| Formula | Space group | Theory | Result |
|---|---|---|---|
| AlIrO4(0 1 0) | Cmmm, No. 65 | r2SCAN | work function 6.55 eV |
| Cu6GeSi2S9 | Cc, No. 9 | r2SCAN | magnetic moment per atom 0.00 Bohr magnetons per atom |
| Ra2BaTe3 | P-3m1, No. 164 | HSE06 | calculated energy band gap 2.49 eV |
| RaBiO2(BO3) | P-62c | a fit to the RPA's screening (on r2SCAN's bands) | inverse screening length 1.36 Å⁻¹ |